An O atom (of a hydroxyl; neighbours Ga at 2.05 Å (which has 6 O), In at 2.26 Å (5 O), In at 2.54 Å (5 O); H at 0.984 Å; 0.98 Å from the defect) at interstitial H (charge +1; as a hydroxyl; nearest metals Ga at 2.4 Å, In at 2.6 Å, Zn at 2.6 Å, Ga at 2.8 Å and In at 3.1 Å) in amorphous mixed oxide of indium, gallium and zinc in the atomic proportions 3:2:1 was studied in r2SCAN with half a core hole (remark: such values missed their lab check; a learned potential made the glass), where its shift of the onset of the O K-edge absorption (relative to the same atom without the defect) equals 1.78 eV and its shift of the centroid of the O K-edge absorption (relative to the same atom without the defect) equals 1.19 eV. The O atom (of those within 4 Å) whose 1s level changes most at an O vacancy (charge 0) in amorphous In-Zn oxide (In:Zn = 1:3) was studied in LAK with a full core hole on r2SCAN geometries (remark: such values missed their lab check; a learned potential made the glass; most sites may ionize in a larger cell; some sites aren't minima in HSE06; some sites include a lasting rearrangement of the glass), where its shift of the onset of the O K-edge absorption (relative to the same atom without the defect, highest of 27 sites) equals 0.30 eV, its scatter (1σ) of the shift of the onset of the O K-edge absorption (over 27 sites) equals 0.27 eV, its shift of the onset of the O K-edge absorption (relative to the same atom without the defect, mean over the 3 sites where it's bonded to 2 In and 2 Zn) equals -0.35 eV, its shift of the onset of the O K-edge absorption (relative to the same atom without the defect, mean over the 4 sites where it's bonded to 3 In and 1 Zn) equals -0.46 eV, its shift of the onset of the O K-edge absorption (relative to the same atom without the defect, mean over the 11 sites where it's bonded to 1 In and 3 Zn) equals -0.22 eV and its shift of the onset of the O K-edge absorption (relative to the same atom without the defect, mean over the 7 sites where it's bonded to 4 Zn) equals -0.11 eV. An O atom (neighbours Zn at 1.87 Å (which has 3 O), Zn at 1.94 Å (4 O), Zn at 2.03 Å (4 O), Zn at 2.14 Å (4 O); 2.28 Å from the defect) at an O vacancy (charge +2; the missing O was bonded to 1 In and 2 Zn; nearest metals Zn at 2.1 Å, Zn at 2.1 Å, In at 2.5 Å, In at 3.4 Å and Zn at 3.5 Å) in a-InZnO (In:Zn = 1:1) was studied in r2SCAN with half a core hole (remark: such values missed their lab check; a learned potential made the glass), where its shift of the onset of the O K-edge absorption (relative to the same atom without the defect) equals -0.23 eV and its shift of the centroid of the O K-edge absorption (relative to the same atom without the defect) equals -0.19 eV. An O atom (neighbours Ga at 1.87 Å (which has 4 O), Ga at 1.89 Å (4 O), Ga at 1.91 Å (3 O); 2.98 Å from the defect) at an O vacancy (charge 0; the missing O was bonded to 1 Ga and 2 Zn; nearest metals Ga at 1.4 Å, Zn at 1.5 Å, Zn at 1.8 Å, Ga at 3.3 Å and Ga at 3.4 Å) in a-GaZnO (Ga:Zn = 1:1) was studied in r2SCAN with a full core hole (remark: such values missed their lab check; a learned potential made the glass), where its shift of the onset of the O K-edge absorption (relative to the same atom without the defect) equals -0.63 eV and its shift of the centroid of the O K-edge absorption (relative to the same atom without the defect) equals 0.04 eV. An O atom (neighbours Ga at 1.78 Å (which has 4 O), In at 1.98 Å (4 O); 3.89 Å from the defect) at an O vacancy (charge +2; the missing O was bonded to 3 In and 1 Zn; nearest metals In at 2.2 Å, In at 2.4 Å, In at 2.8 Å, In at 3.3 Å and Zn at 3.5 Å) in amorphous InGaZnO4 of low density (5.53 g/cm³) was studied in r2SCAN with a full core hole (remark: such values missed their lab check; a learned potential made the glass; includes a lasting rearrangement of the glass), where its shift of the onset of the O K-edge absorption (relative to the same atom without the defect) equals -1.40 eV and its shift of the centroid of the O K-edge absorption (relative to the same atom without the defect) equals 0.02 eV. Within LAK with a full core hole on r2SCAN geometries, an O atom (of a hydroxyl; neighbours Ga at 1.88 Å (which has 4 O), Ga at 1.91 Å (5 O); H at 0.984 Å; 0.98 Å from the defect) at interstitial H (charge +1; as a hydroxyl; nearest metals Ga at 2.6 Å, Ga at 2.6 Å, Ga at 2.7 Å, Ga at 3.1 Å and In at 3.3 Å) in a-InGaO (In:Ga = 1:2) (remark: such values missed their lab check; a learned potential made the glass; includes a lasting rearrangement of the glass) is found to have a shift of the onset of the O K-edge absorption (relative to the same atom without the defect) of 1.82 eV and a shift of the centroid of the O K-edge absorption (relative to the same atom without the defect) of 1.17 eV. Within LAK with a full core hole on r2SCAN geometries, an O atom (of a hydroxyl; neighbours In at 2.13 Å (which has 6 O), Ga at 2.20 Å (5 O), In at 2.25 Å (6 O); H at 0.974 Å; 0.97 Å from the defect) at interstitial H (charge +1; as a hydroxyl; nearest metals Ga at 2.2 Å, In at 2.6 Å, In at 2.6 Å, In at 2.7 Å and In at 2.7 Å) in a-InGaO (In:Ga = 3:1) (remark: such values missed their lab check; a learned potential made the glass) is found to have a shift of the onset of the O K-edge absorption (relative to the same atom without the defect) of 2.07 eV and a shift of the centroid of the O K-edge absorption (relative to the same atom without the defect) of 1.19 eV. Within LAK with a full core hole on r2SCAN geometries, an O atom (neighbours In at 2.08 Å (which has 5 O), Zn at 2.11 Å (4 O), In at 2.20 Å (5 O), In at 2.36 Å (6 O); 2.85 Å from the defect) at an O vacancy (charge 0; the missing O was bonded to 2 In and 1 Zn; nearest metals Zn at 1.7 Å, In at 2.1 Å, In at 2.5 Å, Zn at 2.7 Å and In at 3.0 Å) in a-InZnO (In:Zn = 5:1) (remark: such values missed their lab check; a learned potential made the glass; it may ionize in a larger cell) is found to have a shift of the onset of the O K-edge absorption (relative to the same atom without the defect) of -0.31 eV and a shift of the centroid of the O K-edge absorption (relative to the same atom without the defect) of -0.06 eV. An O atom (neighbours Zn at 2.07 Å (which has 3 O), Zn at 2.11 Å (5 O), Zn at 2.11 Å (4 O), Zn at 2.14 Å (4 O), In at 2.24 Å (6 O); 2.58 Å from the defect) at an O vacancy (charge 0; the missing O was bonded to 4 Zn; nearest metals Zn at 1.7 Å, Zn at 1.7 Å, Zn at 1.8 Å, Zn at 2.4 Å and Zn at 3.2 Å) in amorphous In-Zn oxide (In:Zn = 1:5) was studied in LAK with a full core hole on r2SCAN geometries (remark: such values missed their lab check; a learned potential made the glass), where its shift of the onset of the O K-edge absorption (relative to the same atom without the defect) equals -0.32 eV and its shift of the centroid of the O K-edge absorption (relative to the same atom without the defect) equals -0.24 eV. An O atom (of a hydroxyl; neighbours Ga at 1.87 Å (which has 4 O), Ga at 2.05 Å (5 O); H at 0.997 Å; 1.0 Å from the defect) at interstitial H (charge +1; as a hydroxyl; nearest metals Ga at 2.2 Å, Ga at 2.5 Å, Ga at 2.7 Å, In at 2.8 Å and Ga at 3.3 Å) in amorphous mixed oxide of indium, gallium and zinc in the atomic proportions 2:2:1 was studied in r2SCAN with a full core hole (remark: such values missed their lab check; a learned potential made the glass), where its shift of the onset of the O K-edge absorption (relative to the same atom without the defect) equals 1.57 eV and its shift of the centroid of the O K-edge absorption (relative to the same atom without the defect) equals 0.96 eV. An O atom (of a hydroxyl; neighbours Ga at 1.84 Å (which has 4 O), Zn at 2.08 Å (4 O); H at 0.981 Å; 0.98 Å from the defect) at interstitial H (charge +1; as a hydroxyl; nearest metals Ga at 2.4 Å, Zn at 2.5 Å, Ga at 3.0 Å, Ga at 3.1 Å and Ga at 3.2 Å) in a-GaZnO (Ga:Zn = 5:1) was studied in LAK with a full core hole on r2SCAN geometries (remark: such values missed their lab check; a learned potential made the glass), where its shift of the onset of the O K-edge absorption (relative to the same atom without the defect) equals 1.77 eV and its shift of the centroid of the O K-edge absorption (relative to the same atom without the defect) equals 0.65 eV. Within r2SCAN with a full core hole, an O atom (of a hydroxyl; neighbours Ga at 1.94 Å (which has 5 O), Ga at 2.01 Å (5 O); H at 0.983 Å; 0.98 Å from the defect) at interstitial H (charge +1; as a hydroxyl; nearest metals Ga at 2.4 Å, Ga at 2.5 Å, Zn at 2.8 Å, Zn at 2.9 Å and Zn at 3.3 Å) in a-GaZnO (Ga:Zn = 2:1) (remark: such values missed their lab check; a learned potential made the glass; includes a lasting rearrangement of the glass) is found to have a shift of the onset of the O K-edge absorption (relative to the same atom without the defect) of 1.96 eV and a shift of the centroid of the O K-edge absorption (relative to the same atom without the defect) of 0.90 eV.